Simulation summary

## V2RuTa2N5 (P3m1, no. 156)
r2SCAN+SOC results
energy of formation: -0.84 eV per atom

## Co6NbTa (Fm-3m, no. 225)
PET-OMat-S (machine-learned potential) results
energy of formation: -0.20 eV per atom

## Au2LaSi2 (I4/mmm, no. 139)
vdW-DF-cx results
energy of formation: -0.70 eV per atom

## Al3FeMn5 (Fmm2, no. 42)
r2SCAN meta-GGA results
remark: doubtful: a missing or small moment may come from starting with too little spin, or none
energy of formation: 0.03 eV per atom

## TaV2CN2 (Cm)
DFT-LDA results
remark: doubtful: it includes the strain energy of another functional's geometry
energy of formation: -1.07 eV per atom

## HfSnSe2Te2 (P-3m1)
rVV10 results
energy of formation: -0.53 eV per atom

## TlTa3 (P4/mmm, no. 123)
HSE06 hybrid DFT results
energy of formation: 0.15 eV per atom

## BaSrAg (I4mm)
r2SCAN+rVV10 results
energy of formation: -0.15 eV per atom